Calculated properties

Co$_{58}$Ga$_{17}$Nb$_{15}$Cr$_{10}$ amorphous alloy
functional: r2SCAN meta-GGA
remark: a learned potential made the glass
volumetric mass density: 8.493 g/cm³
average coordination number: 12.4
bond length (mean): 2.625 Å
E$_{form}$: 0.0473 eV per atom

melt-quenched amorphous B0.56Si0.44OxNy (N/(N+O) = 0.06)
functional: r2SCAN+rVV10
remark: a learned potential made the glass
volumetric mass density: 2.114 g/cm³
elastic modulus: 44.4 GPa
mean number of nearest neighbours around a cation: 3.43
bond length (mean): 1.506 Å
E$_{form}$: -2.60 eV per atom

amorphous Zr36La26Nb23Y15 oxide
functional: r2SCAN+rVV10
remark: a learned potential made the glass
volumetric mass density: 5.546 g/cm³
elastic modulus: 110 GPa
mean number of nearest neighbours around a cation: 6.58
bond length (mean): 2.237 Å
E$_{form}$: -3.55 eV per atom

a-Al$_2$O$_3$-SiO$_2$-ZnO-Li$_2$O (molar ratio 23.4:37.7:32.5:6.5)
functional: r2SCAN+rVV10
remark: a learned potential made the glass
volumetric mass density: 3.274 g/cm³
elastic modulus: 91.8 GPa
mean number of nearest neighbours around a cation: 4.19
bond length (mean): 1.814 Å
E$_{form}$: -2.73 eV per atom

amorphous In59Hf18Zn18Ga5 oxide
functional: r2SCAN+rVV10
remark: a learned potential made the glass
volumetric mass density: 7.298 g/cm³
elastic modulus: 124 GPa
mean number of nearest neighbours around a cation: 5.58
bond length (mean): 2.123 Å
E$_{form}$: -2.18 eV per atom

amorphous In48Ga39Sn13 oxide
functional: r2SCAN+rVV10
remark: a learned potential made the glass
volumetric mass density: 6.359 g/cm³
elastic modulus: 118 GPa
mean number of nearest neighbours around a cation: 5.33
bond length (mean): 2.056 Å
E$_{form}$: -1.87 eV per atom

a-Se$_{50}$Ge$_{36}$Si$_{14}$
functional: r2SCAN+rVV10
remark: a learned potential made the glass
volumetric mass density: 4.288 g/cm³
elastic modulus: 28.3 GPa
average coordination number: 3.00
bond length (mean): 2.441 Å
E$_{form}$: -0.173 eV per atom

Co$_{64}$Fe$_{20}$Nb$_{10}$B$_6$ amorphous alloy
functional: r2SCAN meta-GGA
remark: a learned potential made the glass
volumetric mass density: 8.468 g/cm³
average coordination number: 12.5
bond length (mean): 2.544 Å
E$_{form}$: 0.0662 eV per atom

a-Si$_{0.67}$La$_{0.28}$Al$_{0.05}$O$_{1.36}$N$_{0.32}$
functional: r2SCAN+rVV10
remark: a learned potential made the glass
volumetric mass density: 3.780 g/cm³
elastic modulus: 80.8 GPa
mean number of nearest neighbours around a cation: 4.75
bond length (mean): 2.004 Å
E$_{form}$: -2.82 eV per atom

amorphous Ti88Zr12 oxide
functional: r2SCAN+rVV10
remark: a learned potential made the glass
volumetric mass density: 4.102 g/cm³
elastic modulus: 133 GPa
mean number of nearest neighbours around a cation: 5.77
bond length (mean): 1.972 Å
E$_{form}$: -3.34 eV per atom

amorphous Hf55Zr25Si20 oxynitride with 28% N
functional: r2SCAN+rVV10
remark: a learned potential made the glass
volumetric mass density: 7.392 g/cm³
elastic modulus: 136 GPa
mean number of nearest neighbours around a cation: 5.69
bond length (mean): 2.071 Å
E$_{form}$: -2.95 eV per atom

a-HfO$_2$-MgO-TiO$_2$ (molar ratio 50:37:13)
functional: r2SCAN+rVV10
remark: a learned potential made the glass
volumetric mass density: 7.009 g/cm³
elastic modulus: 143 GPa
mean number of nearest neighbours around a cation: 5.79
bond length (mean): 2.059 Å
E$_{form}$: -3.45 eV per atom

a-HfO$_2$-ZrO$_2$-Lu$_2$O$_3$ (molar ratio 71:21.5:7.5)
functional: r2SCAN+rVV10
remark: a learned potential made the glass
volumetric mass density: 8.685 g/cm³
elastic modulus: 143 GPa
mean number of nearest neighbours around a cation: 6.48
bond length (mean): 2.132 Å
E$_{form}$: -3.73 eV per atom

a-SiO$_{1.11}$N$_{0.6}$
functional: r2SCAN+rVV10
remark: a learned potential made the glass
volumetric mass density: 2.569 g/cm³
elastic modulus: 127 GPa
mean number of nearest neighbours around a cation: 3.99
bond length (mean): 1.674 Å
E$_{form}$: -2.18 eV per atom

melt-quenched amorphous La0.95Hf0.05OxNy (N/(N+O) = 0.43)
functional: r2SCAN+rVV10
remark: a learned potential made the glass
volumetric mass density: 6.232 g/cm³
elastic modulus: 66.4 GPa
mean number of nearest neighbours around a cation: 5.38
bond length (mean): 2.448 Å
E$_{form}$: -2.61 eV per atom

amorphous Al76Zr15Si9 oxynitride with 6% N
functional: r2SCAN+rVV10
remark: a learned potential made the glass
volumetric mass density: 3.520 g/cm³
elastic modulus: 149 GPa
mean number of nearest neighbours around a cation: 4.76
bond length (mean): 1.865 Å
E$_{form}$: -3.13 eV per atom

a-Te$_{71}$Ge$_{18}$S$_{11}$
functional: r2SCAN+rVV10
remark: a learned potential made the glass
volumetric mass density: 5.189 g/cm³
elastic modulus: 19.7 GPa
average coordination number: 2.49
bond length (mean): 2.651 Å
E$_{form}$: 0.0310 eV per atom

amorphous Zn77Zr23 oxide
functional: r2SCAN+rVV10
remark: a learned potential made the glass
volumetric mass density: 5.491 g/cm³
elastic modulus: 100 GPa
mean number of nearest neighbours around a cation: 4.64
bond length (mean): 2.027 Å
E$_{form}$: -2.17 eV per atom

a-Se$_{91}$Ag$_9$
functional: r2SCAN+rVV10
remark: a learned potential made the glass
volumetric mass density: 4.772 g/cm³
elastic modulus: 16.6 GPa
average coordination number: 2.44
bond length (mean): 2.465 Å
E$_{form}$: 0.0827 eV per atom

a-Te$_{42}$Si$_{25}$Ge$_{20}$Sn$_{13}$
functional: r2SCAN+rVV10
remark: a learned potential made the glass
volumetric mass density: 5.000 g/cm³
elastic modulus: 33.5 GPa
average coordination number: 3.18
bond length (mean): 2.653 Å
E$_{form}$: 0.0261 eV per atom

a-TiO$_2$-HfO$_2$-GeO$_2$ (37 mol% HfO$_2$ and 5 mol% GeO$_2$, balance TiO$_2$)
functional: r2SCAN+rVV10
remark: a learned potential made the glass
volumetric mass density: 6.030 g/cm³
elastic modulus: 116 GPa
mean number of nearest neighbours around a cation: 5.82
bond length (mean): 2.002 Å
E$_{form}$: -3.37 eV per atom

a-Ta$_2$O$_5$-La$_2$O$_3$-HfO$_2$ (molar ratio 51.3:22.6:26.1)
functional: r2SCAN+rVV10
remark: a learned potential made the glass
volumetric mass density: 7.413 g/cm³
elastic modulus: 82.3 GPa
mean number of nearest neighbours around a cation: 6.16
bond length (mean): 2.156 Å
E$_{form}$: -3.33 eV per atom

amorphous Mo73La27
functional: r2SCAN meta-GGA
remark: a learned potential made the glass
volumetric mass density: 8.274 g/cm³
average coordination number: 12.3
bond length (mean): 3.111 Å
E$_{form}$: 0.388 eV per atom

Mo$_{62}$B$_{38}$ amorphous alloy
functional: r2SCAN meta-GGA
remark: a learned potential made the glass
volumetric mass density: 8.673 g/cm³
average coordination number: 11.4
bond length (mean): 2.585 Å
E$_{form}$: -0.0748 eV per atom